Simulation summary

compound  space group  functional  result  measured
Sr₂PdSn₆  P-3m1  DFT (r2SCAN)  ρ 6.80 g/cm^3; energy relative to competing phases 46 meV atom⁻¹; energy of cohesion 3.51 eV atom⁻¹; electronic DOS g(E_F) 0.37 per eV per atom  -
YNi₂Al₅  Immm  DFT (r2SCAN)  ρ 4.39 g/cm^3; energy relative to competing phases 10 meV atom⁻¹; energy of cohesion 4.53 eV atom⁻¹; electronic DOS g(E_F) 0.28 per eV per atom  -
Ti₃GeO₈  C222  DFT (r2SCAN)  ρ 4.26 g/cm^3; energy relative to competing phases 30 meV atom⁻¹; energy of cohesion 6.31 eV atom⁻¹  -
SrPo  Fm-3m  DFT (r2SCAN)  ρ 6.11 g/cm^3; energy relative to competing phases -370 meV atom⁻¹; energy of cohesion 3.76 eV atom⁻¹  density = 6.3 g/cm³ (halite type)